Calculated properties

With PET-OMat-S (machine-learned potential), we obtain for La3FeSn (P4mm) an average volume per atom of 29.3 Å³/atom.
With HLE16, we obtain for RbYS2 (P-3m1, #164) a calculated smallest direct gap of 3.689 eV.
With GGA-PBEsol, we obtain for In4GaAsSb4 (Imm2, #44) (+2.4% equibiaxial strain in (001)) (remark: without LO-TO splitting) a top zone-centre optical mode of 197 cm-1.
Calculations on Ba2Bi (I4/mmm, #139) with PET-MAD-S 1.6 (machine-learned potential) yield a frequency of the lowest Γ-point optical mode (negative values denote imaginary frequencies) of 42.13 cm-1.
Calculations on VPbO2 (R-3m, #166) with DFT-LDA yield a magnetic moment of 0.42 μB per atom.
With GGA-PBEsol, we obtain for Zr4Mo4Al3Ga (Amm2, #38) (+1.2% equibiaxial strain in (001)) a density of states within about 0.4 eV of the Fermi energy of 0.533 states/eV per atom and a ⟨σ∥⟩ (tension positive) of 3.567 GPa.
With DFT-LDA, we obtain for BaAgAuSe2 (Cmme, #67) (constrained to the BaAgAuS2 lattice) a calculated band gap of 0.41 eV.
Calculations on GeBiTe2Se (C2) (+1% biaxial strain in the (001) plane, other dimensions held) with DFT-LDA yield an E_strain of 1.534 meV atom⁻¹ and a ⟨σ∥⟩ (tension positive) of 0.840 GPa.
With GFN1-xTB (tight binding), we obtain for Al4BAs5 (R3m, #160) a frequency of the lowest Γ-point optical mode (negative values denote imaginary frequencies) of 22.89 cm-1.
With BLYP, we obtain for HfTaAg (P4/nmm, #129) an average volume per atom of 19.9 Å³/atom.
With r2SCAN meta-GGA, we obtain for In2Ga4AlP7 (Imm2) (remark: without LO-TO splitting) a top zone-centre optical mode of 452 cm-1.
With PET-MAD-S 1.6 (machine-learned potential), we obtain for PbHg2MgTeS3 (P1, #1) a Voigt–Reuss–Hill shear modulus of 10.25 GPa, a Young's modulus (Voigt–Reuss–Hill average) of 27.80 GPa, a largest normal-mode wavenumber at the simulation cell's Brillouin-zone center of 354.0 cm-1, a VRH Poisson's ratio of 0.356, an aggregate compressional wave velocity VP of 2.701 km/s and a polycrystalline transverse sound velocity of 1.277 km/s.